Calculated properties

- Ni3AgSn3 in No. 8, (010) slab, slab thickness = 4.1 Å: r²SCAN N(E) within ~0.2 eV of E_F 0.753 states/eV per atom